First-principles data

oxidative addition of CH4 to Rh(hfac)(CO)2 in the gas phase, giving RhH(hfac)(CH3)(CO)2, hfac: hexafluoroacetylacetonate
functional: PBE0-D3(BJ)//ωB97X-D3(BJ)
remark: the same calculation in ωB97M-V missed its lab check on transition metals' reaction enthalpies
Δ_rH(298 K): 105.0 kJ mol⁻¹

the gas-phase protolysis TiH(CH3)Cl2 + H2 → TiH2(CH3)Cl + HCl
functional: PW6B95-D3(BJ)//ωB97X-D3(BJ)
remark: the same calculation in ωB97M-V missed its lab check on transition metals' reaction enthalpies
Δ_rH(298 K): 197.9 kJ mol⁻¹

gas-phase formation of SiH2(NH2)2 and HI from SiH2INH2 and NH3 by protonolysis
functional: CCSD(T)//ωB97X-D3(BJ)
Δ_rH(298 K): 25.1 kJ mol⁻¹

gas-phase reaction Ru(dmbd)(CO)2 + Si(CH3)(OSiH3)3 → Ru(Si(OSiH3)3)(dmbd)(CH3)(CO)2, second reactant: a molecular model of a methyl; surface modeled: a low-k organosilicate; dmbd: 2,3-dimethylbutadiene
functional: PBE0-D3(BJ)//ωB97X-D3(BJ)
remark: not checked against measurements; the pair has a much lower bound form, so the molecule may stay on the site instead
Δ_rH(298 K): -6.2 kJ mol⁻¹

gas-phase formation of Al(NH2)2Cl and CH4 from Al(CH3)(NH2)Cl and NH3 by protonolysis
functional: PBE0-D3(BJ)//ωB97X-D3(BJ)
Δ_rH(298 K): -79.7 kJ mol⁻¹

gas-phase silylation Sc(Me-amd)Cp2 + SiH4 → Sc(SiH3)Cp2 + HMe-amd, HMe-amd: N,N'-dimethylacetamidine, Me-amd: N,N'-dimethylacetamidinate
functional: PW6B95-D3(BJ)//ωB97X-D3(BJ)
remark: not checked against measurements
Δ_rH(298 K): 176.0 kJ mol⁻¹

gas-phase formation of Mo(NH2)2Cl3 and HCl from Mo(NH2)Cl4 and NH3 by protonolysis
functional: ωB97M-V//ωB97X-D3(BJ)
remark: this method missed its lab check on transition metals' reaction enthalpies
Δ_rH(298 K): 10.3 kJ mol⁻¹
ΔG of reaction at 100 °C and 1 bar: 14.1 kJ mol⁻¹
ΔG of reaction at 200 °C and 1 bar: 14.6 kJ mol⁻¹
ΔG of reaction at 300 °C and 1 bar: 14.9 kJ mol⁻¹
ΔG of reaction at 400 °C and 1 bar: 15.0 kJ mol⁻¹

the gas-phase oxidative addition Ir(hfac)(CO)2 + SiH2Cl2 → IrH(SiHCl2)(hfac)(CO)2, hfac: hexafluoroacetylacetonate
functional: r2SCAN-D4//ωB97X-D3(BJ)
remark: the same calculation in ωB97M-V missed its lab check on transition metals' reaction enthalpies
Δ_rH(298 K): -53.4 kJ mol⁻¹

gas-phase ligand exchange between ScBr3 and TiCl4 to form ScBr2Cl and TiBrCl3
functional: CCSD(T)//ωB97X-D3(BJ)
remark: not checked against measurements
Δ_rH(298 K): -0.7 kJ mol⁻¹

gas-phase protolysis Ni(Me-amd)2 + HCOOH → Ni(Me-amd)(HCOO) + HMe-amd, HMe-amd: N,N'-dimethylacetamidine, Me-amd: N,N'-dimethylacetamidinate
functional: r2SCAN-D4//ωB97X-D3(BJ)
remark: the same calculation in ωB97M-V missed its lab check on transition metals' reaction enthalpies; spin-contaminated
Δ_rH(298 K): -10.2 kJ mol⁻¹

gas-phase formation of TaH4Cl and HCl from TaH3Cl2 and H2 by protonolysis
functional: r2SCAN-D4//ωB97X-D3(BJ)
remark: the same calculation in ωB97M-V missed its lab check on transition metals' reaction enthalpies
Δ_rH(298 K): 207.4 kJ mol⁻¹

gas-phase protolysis Sc(Me-amd)Cp2 + HCOOH → Sc(HCOO)Cp2 + HMe-amd, HMe-amd: N,N'-dimethylacetamidine, Me-amd: N,N'-dimethylacetamidinate
functional: PBE0-D3(BJ)//ωB97X-D3(BJ)
remark: the same calculation in ωB97M-V missed its lab check on transition metals' reaction enthalpies
Δ_rH(298 K): -43.4 kJ mol⁻¹

reaction Ti(N(CH3)2)4(g) + SiH2Cl2(g) → Ti(N(CH3)2)3(SiHCl2)(g) + HN(CH3)2(g)
functional: ωB97M-V//ωB97X-D3(BJ)
remark: not checked against measurements
Δ_rH(298 K): 53.7 kJ mol⁻¹
ΔG of reaction at 100 °C and 1 bar: 51.7 kJ mol⁻¹
ΔG of reaction at 200 °C and 1 bar: 51.2 kJ mol⁻¹
ΔG of reaction at 300 °C and 1 bar: 50.7 kJ mol⁻¹
ΔG of reaction at 400 °C and 1 bar: 50.2 kJ mol⁻¹

the gas-phase insertion MoCp2Cl2 + SiF2 → Mo(SiClF2)Cp2Cl
functional: PW6B95-D3(BJ)//ωB97X-D3(BJ)
remark: the same calculation in ωB97M-V missed its lab check on transition metals' reaction enthalpies
Δ_rH(298 K): -255.7 kJ mol⁻¹

gas-phase abstraction Si(CH3)3(N(CH3)2) + Br → Si(CH3)3(N(CH2)(CH3)) + HBr
functional: ωB97M-V//ωB97X-D3(BJ)
Δ_rH(298 K): 19.0 kJ mol⁻¹
ΔG of reaction at 100 °C and 1 bar: 6.3 kJ mol⁻¹
ΔG of reaction at 200 °C and 1 bar: 2.5 kJ mol⁻¹
ΔG of reaction at 300 °C and 1 bar: -1.4 kJ mol⁻¹
ΔG of reaction at 400 °C and 1 bar: -5.4 kJ mol⁻¹

vapor-phase abstraction reaction of Nb(CH3)3Cl2 with oxygen atoms producing Nb(CH2)(CH3)2Cl2 and OH
functional: CCSD(T)//ωB97X-D3(BJ)
remark: the same calculation in ωB97M-V missed its lab check on transition metals' reaction enthalpies; a species has a lower, rearranged form
Δ_rH(298 K): -18.7 kJ mol⁻¹